Task: estimate the PBEsol result for Re_{In} in beta-W-type InNb3 (1 in 8).
Answer: density of states N(E) averaged over approximately EF ± 0.4 eV 1.146 states/eV per atom